r²SCAN+D3(BJ)-ATM gives CuFr5O2Te (No. 123) a calculated band gap of 0.54 eV.
PBEsol predicts that β-WB (Cmcm) (+0.5% uniaxial strain along [001]) has a density of states N(E) averaged over approximately EF ± 0.2 eV of 0.392 states/eV per atom, an average vF of 6.725 10⁵ m/s, a strain energy Es of 0.336 meV atom⁻¹ and a uniaxial stress (+ tensile, − compressive) of 2.065 GPa.